Simulation summary

compound & space group & theory & result & lab value \\
\hline
Nb3SeS3 & P63/m, no. 176 & r2SCAN+rVV10 & density ρ 5.31 g/cm³; formation energy ΔEcp relative to the most competing phases 42 meV/atom; cohesive energy 5.81 eV/atom; electronic DOS g(EF) 0.43 per eV per atom & - \\
NaAg7Cd4Si4S16 & P1, no. 1 & r2SCANh & density ρ 4.28 g/cm³; formation energy ΔEcp relative to the most competing phases 6 meV/atom & - \\
VSi17N24 & Pm, no. 6 & r2SCAN & density ρ 3.24 g/cm³; formation energy ΔEcp relative to the most competing phases 33 meV/atom; cohesive energy 5.98 eV/atom & - \\
Ca7Ce8Re8AgH48 & F-43m & r2SCAN & density ρ 6.46 g/cm³; formation energy ΔEcp relative to the most competing phases 2 meV/atom; cohesive energy 3.64 eV/atom & - \\
FeSi8As7S8 & P1, no. 1 & r2SCAN+rVV10 & density ρ 3.30 g/cm³; formation energy ΔEcp relative to the most competing phases 189 meV/atom; cohesive energy 3.98 eV/atom & - \\
ScAsSe & Pnma & r2SCAN & density ρ 5.56 g/cm³; formation energy ΔEcp relative to the most competing phases 87 meV/atom; cohesive energy 4.50 eV/atom & - \\
ScRh2Sb & Fm-3m & r2SCAN & density ρ 9.36 g/cm³; formation energy ΔEcp relative to the most competing phases 66 meV/atom; cohesive energy 5.19 eV/atom; electronic DOS g(EF) 0.92 per eV per atom & - \\
Sr3Zr4Ge(AsO4)8 & Cm, no. 8 & r2SCANh & density ρ 4.08 g/cm³; formation energy ΔEcp relative to the most competing phases 61 meV/atom & - \\
Sc3Ge7 & Cmmm, no. 65 & r2SCAN & density ρ 5.89 g/cm³; formation energy ΔEcp relative to the most competing phases 83 meV/atom; cohesive energy 4.38 eV/atom; electronic DOS g(EF) 0.32 per eV per atom & - \\
hafnium trisulfide & P21/m, no. 11 & r2SCAN+rVV10 & density ρ 5.58 g/cm³; formation energy ΔEcp relative to the most competing phases -39 meV/atom; cohesive energy 5.37 eV/atom & density 5.7 g/cm³ \\
Pr24Mg7Ti & P4/mmm, no. 123 & r2SCAN & density ρ 5.76 g/cm³; formation energy ΔEcp relative to the most competing phases 61 meV/atom; electronic DOS g(EF) 1.17 per eV per atom & - \\
Ni2GaS3 & Cc, no. 9 & r2SCAN & density ρ 4.43 g/cm³; formation energy ΔEcp relative to the most competing phases 48 meV/atom; cohesive energy 4.07 eV/atom; electronic DOS g(EF) 0.09 per eV per atom & - \\